Computed values

[DFT-r2SCAN] TlLa3O6 [No. 36]: nearest neighbours (Tl–O) = 2.09 Å, nearest neighbours (La–O) = 2.37 Å
[DFT-r2SCAN] CaPt6B4 [No. 164]: permittivity at 633 nm (ε1) = -5.4, permittivity at 633 nm (ε2) = 16
[DFT-r2SCAN] Ba2SrMoO6 [No. 87]: density = 5.85 g/cm³
[DFT-r2SCAN] Sm3CuSiS7 [No. 173]: mean Bader charge (Sm) = 1.97 e, mean Bader charge (Cu) = 0.39 e, mean Bader charge (Si) = 2.72 e, mean Bader charge (S) = -1.29 e